According to DFT-PBEsol, MgZn<sub>3</sub>TeSe<sub>3</sub> (Cm, No. 8) has a mean bond length between the Zn site and its 4 nearest neighbours of 2.507 Å.
At the DFT-r2SCAN level, Zn6S2Se3Te (Pm) shows a mean bond length between the Zn site and its 4 nearest neighbours of 2.449 Å.
At the DFT-r2SCAN level, Zn<sub>8</sub>S<sub>6</sub>TeSe (Pm, No. 6) shows a mean bond length between the Zn site and its 4 nearest neighbours of 2.390 Å.